First-principles data

Calculations on the orthorhombic BaCaZnBi2 (100) surface (Cmc21) (7.1 Å film) with HSE06 yield a mean distance to the nearest neighbour of 2.978 Å, a distance between the film's outermost nuclei of 5.290 Å and a shortest distance between two atoms of 2.712 Å. Calculations on the monoclinic PbGe2F6 (010) surface (C2/m) (13.9 Å film) with r²SCAN yield a mean distance to the nearest neighbour of 1.926 Å, a distance between the film's outermost nuclei of 11.67 Å and a shortest distance between two atoms of 1.846 Å. With r²SCAN, we obtain for the monoclinic Pd8Zn2Sb (110) surface (C2/m) (11.6 Å film) a mean distance to the nearest neighbour of 2.587 Å, a distance between the film's outermost nuclei of 11.12 Å and a shortest distance between two atoms of 2.515 Å. Calculations on the monoclinic ordered Ga0.5Al0.5Cl2 (001) surface (P21/c) (9.4 Å film) with PBEsol yield a mean distance to the nearest neighbour of 2.272 Å, a distance between the film's outermost nuclei of 8.369 Å and a shortest distance between two atoms of 2.146 Å. With HSE06, we obtain for the tetragonal ordered Cd0.5Zn0.5S (100) surface (P-4m2) (5.9 Å film) a mean distance to the nearest neighbour of 2.380 Å, a distance between the film's outermost nuclei of 4.357 Å and a shortest distance between two atoms of 2.292 Å. With r²SCAN, we obtain for the (11-20) surface of ZrTaCSn (P-3m1) (8.2 Å film) a mean distance to the nearest neighbour of 2.353 Å, a distance between the film's outermost nuclei of 6.834 Å and a shortest distance between two atoms of 2.086 Å. With PBEsol, we obtain for a (11-20) film of Rh2CoAl (about 8 Å thick, with Ni for the outermost Al) a mean distance to the nearest neighbour of 2.405 Å, a height between the outermost atoms of 6.665 Å and a distance from a replaced site to the nearest atom of the rest of the film of 2.337 Å. Calculations on the (010) surface of Ag3SeF2 (Immm) (5.2 Å film) with r²SCAN yield a mean distance to the nearest neighbour of 2.436 Å, a distance between the film's outermost nuclei of 3.655 Å and a shortest distance between two atoms of 2.367 Å. Calculations on the hexagonal CaBSi (11-20) surface (P-6m2) (10.6 Å film) with r²SCAN yield a mean distance to the nearest neighbour of 2.311 Å, a distance between the film's outermost nuclei of 9.691 Å and a shortest distance between two atoms of 1.964 Å. Calculations on the (001) surface of Ga2Al3N5 (C2/m) (9.2 Å film) with HSE06 yield a mean distance to the nearest neighbour of 1.945 Å, a distance between the film's outermost nuclei of 8.273 Å and a shortest distance between two atoms of 1.850 Å. With PBEsol, we obtain for the tetragonal KFeAs (100) surface (P4/nmm) (7.7 Å film) a mean distance to the nearest neighbour of 2.605 Å, a distance between the film's outermost nuclei of 6.600 Å and a shortest distance between two atoms of 2.256 Å. Calculations on the (100) surface of Fr2MgF4 (I4/mmm) (8.4 Å film) with HSE06 yield a mean distance to the nearest neighbour of 2.267 Å, a distance between the film's outermost nuclei of 6.861 Å and a shortest distance between two atoms of 1.907 Å. Calculations on the rhombohedral Sc4Ag2ZnGa (11-20) surface (R-3m) (11.8 Å film) with r²SCAN yield a mean distance to the nearest neighbour of 2.854 Å, a distance between the film's outermost nuclei of 9.738 Å and a shortest distance between two atoms of 2.761 Å. With PBEsol, we obtain for the (001) surface of AgCu3In (P-1) (18.2 Å film) a mean distance to the nearest neighbour of 2.559 Å, a distance between the film's outermost nuclei of 17.07 Å and a shortest distance between two atoms of 2.402 Å. Calculations on the (110) surface of TaIrSi (Pnma) (6.5 Å film) with r²SCAN yield a mean distance to the nearest neighbour of 2.413 Å, a distance between the film's outermost nuclei of 5.579 Å and a shortest distance between two atoms of 2.256 Å. Calculations on the orthorhombic Ga2AlPAs2 (010) surface (Imm2) (17.8 Å film) with HSE06 yield a mean distance to the nearest neighbour of 2.393 Å, a distance between the film's outermost nuclei of 16.29 Å and a shortest distance between two atoms of 2.336 Å. With r²SCAN, we obtain for the beta-Sb2O3 (001) surface (10.8 Å film) a mean distance to the nearest neighbour of 1.997 Å, a distance between the film's outermost nuclei of 10.29 Å and a shortest distance between two atoms of 1.943 Å. Calculations on the hexagonal ZrCu2Sn (10-10) surface (P63/mmc) (7.4 Å film) with r²SCAN yield a mean distance to the nearest neighbour of 2.555 Å, a distance between the film's outermost nuclei of 6.144 Å and a shortest distance between two atoms of 2.393 Å. Calculations on the orthorhombic CsNa2F3 (010) surface (Immm) (4.6 Å film) with HSE06 yield a mean distance to the nearest neighbour of 2.327 Å, a distance between the film's outermost nuclei of 2.404 Å and a shortest distance between two atoms of 2.189 Å. Calculations on the trigonal ordered Mg0.25Cd0.5Hg0.25Te (11-20) surface (P3m1) (6.9 Å film) with HSE06 yield a mean distance to the nearest neighbour of 2.769 Å, a distance between the film's outermost nuclei of 4.986 Å and a shortest distance between two atoms of 2.728 Å. Calculations on a sheet of trigonal PbZnTe2 (P3m1) (2 layers) with HSE06+D3 yield a mean distance to the nearest neighbour of 2.776 Å, a height between the outermost atoms of 13.90 Å and a mean spacing of the layers of 8.211 Å. With r²SCAN, we obtain for the (100) surface of Co4Ni8Cu (C2/m) (7.7 Å film) a mean distance to the nearest neighbour of 2.379 Å, a distance between the film's outermost nuclei of 7.163 Å and a shortest distance between two atoms of 2.329 Å. With PBEsol, we obtain for a (001) film of CrPd4 (about 8 Å thick, with Ta for the outermost Cr) a mean distance to the nearest neighbour of 2.616 Å, a height between the outermost atoms of 5.978 Å and a distance from a replaced site to the nearest atom of the rest of the film of 2.584 Å. Calculations on the rhombohedral CuGeAsSe (11-20) surface (R3m) (5.9 Å film) with r²SCAN yield a mean distance to the nearest neighbour of 2.374 Å, a distance between the film's outermost nuclei of 4.443 Å and a shortest distance between two atoms of 2.340 Å. Calculations on the (110) surface of Sc3RuPt2 (P4/mmm) (7.0 Å film) with r²SCAN yield a mean distance to the nearest neighbour of 2.724 Å, a distance between the film's outermost nuclei of 4.725 Å and a shortest distance between two atoms of 2.629 Å. Calculations on the tetragonal BeCu2Br4 (100) surface (I-42m) (5.6 Å film) with HSE06 yield a mean distance to the nearest neighbour of 2.232 Å, a distance between the film's outermost nuclei of 5.511 Å and a shortest distance between two atoms of 2.132 Å. Calculations on the tetragonal Co4ZnGa3 (110) surface (P4/mmm) (8.0 Å film) with PBEsol yield a mean distance to the nearest neighbour of 2.414 Å, a distance between the film's outermost nuclei of 6.430 Å and a shortest distance between two atoms of 2.355 Å. Calculations on the tetragonal Zr2N2O (101) surface (I4/mmm) (7.5 Å film) with HSE06 yield a mean distance to the nearest neighbour of 2.006 Å, a distance between the film's outermost nuclei of 5.573 Å and a shortest distance between two atoms of 1.956 Å. Calculations on the (100) surface of PuOF (P4/nmm) (3.9 Å film) with PBEsol yield a mean distance to the nearest neighbour of 2.208 Å, a distance between the film's outermost nuclei of 1.937 Å and a shortest distance between two atoms of 2.142 Å. Calculations on the orthorhombic MgCu2O3 (010) surface (Pmmn) (14.0 Å film) with PBEsol yield a mean distance to the nearest neighbour of 1.958 Å, a distance between the film's outermost nuclei of 12.15 Å and a shortest distance between two atoms of 1.895 Å. Calculations on the hexagonal Nb4SnC2P (11-20) surface (P-6m2) (8.1 Å film) with r²SCAN yield a mean distance to the nearest neighbour of 2.279 Å, a distance between the film's outermost nuclei of 7.036 Å and a shortest distance between two atoms of 2.065 Å. With r²SCAN, we obtain for the tetragonal Mg3Au2In (101) surface (P4/mmm) (6.3 Å film) a mean distance to the nearest neighbour of 2.762 Å, a distance between the film's outermost nuclei of 5.220 Å and a shortest distance between two atoms of 2.685 Å.